Crystal & Space group & Theory & Remark & Energy relative to the composition-weighted average of Zr$_{2}$CoGe and Ti$_{2}$CoGe in their Pmc21 forms [meV per atom] \\
\hline
CoTiZrGe & #26 & GGA-PBEsol & doubtful: the cell and its end members may not have kept one structure & 23.00 \\